Computed values

| formula | space group | case | method | total aluminum spin population [electrons] | total molybdenum spin population [electrons] | total oxygen spin population [electrons] |
|---|---|---|---|---|---|---|
| alpha-Al2O3 | #167 | interstitial Mo atom, +1 charge state, S = 1/2, near-Ci symmetry | DFT-HSE06 | 0.03 | 0.76 | 0.21 |